{"compound": "alpha-Al2O3", "space_group": "No. 167", "system": "Ga_Al–C_Al, charge +2, spin 1/2, about C1 symmetry, nucleus: O with 3 Al at 1.77 to 1.87 Å, 2.74 Å from the atom with the most spin", "method": "HSE06", "local p-channel spin population (PAW-sphere projection) [electrons]": 0.017}
{"compound": "HfZrO4", "space_group": "Pc", "system": "C on O's site next to Y on Zr's site, polar orthorhombic phase, Hf and Zr in alternate (001) planes, charge 0, spin 1/2, on the O site with 2 Hf and 1 Zr at a mean 2.11 Å, about C1 symmetry, nucleus: O with 2 Zr at 2.03 to 2.11 Å and 1 Hf at 2.24 Å, 2.75 Å from the atom with the most spin", "method": "HSE06", "remark": "this charge is never the stable one", "local p-channel spin population (PAW-sphere projection) [electrons]": 0.015}